According to rev-vdW-DF2, the reaction CH3OH* → CH2OH* + H* on Rh(111) precovered with 1.3 hfac per nm² (1.57 nm² cell, hfac: hexafluoroacetylacetonate) has a dTS(C-H), breaking bond of 1.52 Å, a modulus of the imaginary harmonic frequency of the transition structure on a rigid slab of 906 cm^-1, a net adsorbate charge at the transition state from Bader analysis of 0.12 e and a ZPVE correction to the forward barrier height of -0.17 eV.